DFT results

According to HSE06, a regular Ga-O bond near the interface of HfO2 on GaN(0001) (0.0 Å into the GaN from interface 1, the Ga face, (0001), of GaN against HfO2, total charge 0, reaction: among the atoms of Ga-O + H2, a step that breaks O-Hf, O-Hf, Hf-O, Hf-O, Hf-H, Hf-O, O-Hf and H-H and forms O-H, O-Hf, Hf-O, O-Hf, Hf-O, Hf-O, Hf-H and Hf-O) (remark: one path at one site in one model; a more direct path may be much lower; may include a change elsewhere in the stack; the top is that of the reactants' approach, before the bond breaks; not checked against measurements) has a forward barrier height of 0.08 eV and an E_a,rev of 0.30 eV.

At the r2SCAN level, a Si dangling bond (backed by three C) near the interface of SiO2 on the polar faces of 4H-SiC (0.8 Å into the 4H-SiC from interface 1, the Si face, (0001), of 4H-SiC against SiO2, total charge 0, reaction: Si• + H2S → Si-SH + H) (remark: one path at one site in one model; more than one step, with one saddle converged; not checked against measurements) shows a forward barrier height of 1.60 eV.

At the HSE06+D3(BJ) level, an O-vacancy defect close to the Al2O3 (amorphous)/SnO(001) heterointerface (7.6 Å into the SnO from interface 1, total charge +1, reaction: H in the O vacancy → the vacancy + H on a nearby anion) (remark: one path at one site in one model; not checked against measurements) shows a forward barrier height of 1.70 eV, an E_a,rev of 0.71 eV and a reaction energy of 0.99 eV.

At the r2SCAN level, an N vacancy near the interface of Si3N4 on polar Al0.25Ga0.75N surfaces (5.9 Å into the Al0.25Ga0.75N from interface 2, the N face, (000-1), of Al0.25Ga0.75N against Si3N4, total charge +1, reaction: the N vacancy + H2 → 2 H on its cations) (remark: one path at one site in one model; the start is hardly a minimum; not checked against measurements) shows a forward barrier height of 0.00 eV and a reaction energy of -2.23 eV.

At the r2SCAN+rVV10 level, a gallium dangling bond back-bonded to three nitrogen atoms near the interface of Al2SiO5 with the (0001) surface of GaN (0.9 Å into the GaN from interface 1, the Ga face, (0001), of GaN against Al2SiO5, total charge 0, reaction: among the atoms of Ga• + H2, a step that breaks H-H and forms Ga-H) (remark: one path at one site in one model; a more direct path may be much lower; not checked against measurements) shows a forward barrier height of 0.60 eV.

According to HISS, a Si dangling bond back-bonded to two O atoms and one Si atom near the SiO2/Si0.75Ge0.25(110) interface (Si0.75Ge0.25 strained to Si) (1.4 Å into the amorphous SiO2 from interface 1, total charge -1, reaction: Si-H → H in one of that atom's back bonds) (remark: one path at one site in one model; the bonds that change differ from those named; the reactants have a lower arrangement; the same calculation in HSE06 missed its lab check) has a forward barrier height of 0.35 eV.

According to HSE06, an O vacancy near the interface of SiO2 on Si(001) (model 3) (2.0 Å into the amorphous SiO2 from interface 1, total charge +1, reaction: among the atoms of Si-H-Si, a step that breaks Si-H and forms Si-Si and O-H) (remark: one path at one site in one model; a more direct path may be much lower; not checked against measurements) has a forward barrier height of 2.72 eV.

At the LC-ωPBE level, a silicon dangling bond with one oxygen and two silicon neighbors close to the interface of a HfO2/SiO2 bilayer on Si(001) (model 2) (0.5 Å into the Si from interface 1, the upper (001) face of Si against SiO2, total charge 0, reaction: Si• + HCl → Si-Cl + H) (remark: one path at one site in one model; not checked against measurements) shows a forward barrier height of 0.80 eV, an E_a,rev of 0.80 eV and a reaction energy of 0.00 eV.